DFT results

r2SCAN+rVV10 predicts that BrNdS in P2<sub>1</sub>/c has a c<sub>v</sub> at 298 K of 0.276 J/g·K.
r²SCAN predicts that Na2CoS2 in Ibam has a c<sub>v</sub> at 298 K of 0.687 J/g·K.
r²SCAN predicts that the tin sulfide SnS<sub>2</sub> in Fd-3m has a c<sub>v</sub> at 298 K of 0.372 J/g·K.
r²SCAN predicts that the rubidium strontium vanadium oxide Rb<sub>2</sub>SrV<sub>4</sub>O<sub>12</sub> in P4/nbm has a c<sub>v</sub> at 298 K of 0.547 J/g·K.
r2SCAN+U gives the magnesium aluminum vanadium oxide MgAl<sub>2</sub>VO<sub>6</sub> in P1 a c<sub>v</sub> at 298 K of 0.755 J/g·K.
r²SCAN predicts that CuH<sub>4</sub>Na<sub>2</sub>O<sub>4</sub> in Pna2<sub>1</sub> has a c<sub>v</sub> at 298 K of 0.997 J/g·K.
r²SCAN predicts that BLaS<sub>3</sub> in Pna2<sub>1</sub> has a c<sub>v</sub> at 298 K of 0.416 J/g·K.
r²SCAN predicts that CdLi<sub>2</sub>O<sub>4</sub>Si in Pmn2<sub>1</sub> has a c<sub>v</sub> at 298 K of 0.633 J/g·K.
r²SCAN predicts that the samarium nickel aluminum sulfide Sm<sub>3</sub>NiAlS<sub>7</sub> in P6<sub>3</sub> has a c<sub>v</sub> at 298 K of 0.356 J/g·K.
r²SCAN predicts that lanarkite-type MoO<sub>5</sub>Pb<sub>2</sub> has a c<sub>v</sub> at 298 K of 0.274 J/g·K.
r2SCAN+rVV10 predicts that AlAsGa<sub>2</sub>Te<sub>3</sub> in Cm has a c<sub>v</sub> at 298 K of 0.263 J/g·K.
r²SCAN gives gittinsite (CaO<sub>7</sub>Si<sub>2</sub>Zr) a c<sub>v</sub> at 298 K of 0.617 J/g·K.